hybrid DFT (HSE06) predicts that Eu1 N4 Nb2 Ti1 (P-3m1) has a heat of formation of -1.31 eV atom⁻¹.

DFT (PBE) predicts that Pt1 Ta1 Zn1 (P6_3/mmc) has a heat of formation of -0.46 eV atom⁻¹.